Within MACE-MPA-0 (machine-learned potential), Cd4S3Se in I4/mmm (+2% uniaxial strain along [100]) (remark: without LO-TO splitting) is found to have a top zone-centre optical mode of 237 cm-1. ZrTiNbN$_{3}$ in P3m1 was studied in MACE-MPA-0 (machine-learned potential) (remark: without LO-TO splitting), where its top zone-centre optical mode equals 498 cm-1. B2 CoAl was studied in vdW-DF-cx (remark: without LO-TO splitting), where its top zone-centre optical mode equals 339 cm-1. monoclinic InGaAl2Sb2As2 in Cm, No. 8 (+2.4% uniaxial strain along [010]) was studied in DFT-PBEsol (remark: without LO-TO splitting), where its top zone-centre optical mode equals 331 cm-1. Within hybrid DFT (HSE06), SrTiPd$_{2}$Al in I$\bar{4}$m2 (remark: without LO-TO splitting) is found to have a top zone-centre optical mode of 287 cm-1. Ba$_{2}$SrH$_{3}$O$_{3}$Br$_{3}$ in R3 (uniaxial strain ∥ [11$\bar{2}$0]: +1%) was studied in DFT (r2SCAN) (remark: without LO-TO splitting), where its top zone-centre optical mode equals 3735 cm-1. Ba$_{2}$TlTaO$_{6}$ in Fm$\bar{3}$m was studied in hybrid DFT (HSE06) (remark: without LO-TO splitting), where its top zone-centre optical mode equals 823 cm-1. Within PET-MAD-S 1.6 (machine-learned potential), TaGe2 in P6422 (on the lattice of TaSi2) (remark: without LO-TO splitting) is found to have a top zone-centre optical mode of 294 cm-1. Within DFT-PBEsol, MgScCu$_{2}$ in Fm$\bar{3}$m (+1% (111) biaxial strain) (remark: without LO-TO splitting) is found to have a top zone-centre optical mode of 278 cm-1. Pd3S2 in R32 was studied in MACE-MPA-0 (machine-learned potential) (remark: without LO-TO splitting), where its top zone-centre optical mode equals 208 cm-1. Within DFT-PBEsol, HfSnGe2O8 in Cm (remark: without LO-TO splitting) is found to have a top zone-centre optical mode of 790 cm-1. AgCu in Pm$\bar{3}$m was studied in DFT-PBEsol (remark: without LO-TO splitting), where its top zone-centre optical mode equals 200 cm-1.